Computed values

According to vdW-DF2, CF3COOH adsorbed on the bare (111) facet of Ir (molecular adsorption, coverage 0.98 nm⁻²) has a shortest adsorbate–surface C–Ir distance of 2.17 Å.